Within SCAN, rhombohedral CsKO8BrCl in #160 is found to have a photon energy at which the absorption coefficient reaches 10 μm⁻¹ of 5.915 eV, a 589 nm reflectivity of 5.557 %, a real part of the complex refractive index at 589 nm of 1.617, an optical constant k at λ = 589 nm of 0.000, a real part of the complex refractive index at 193 nm of 1.982 and an optical constant k at λ = 193 nm of 0.548.
When unstrained VB (Cmcm) is measured, the band gap is 0 eV (metallic, no gap). Within mBEEF, CrB-type VB in Cmcm (-3% uniaxial strain along [010]) is found to have a computed bandgap of 0.00 eV.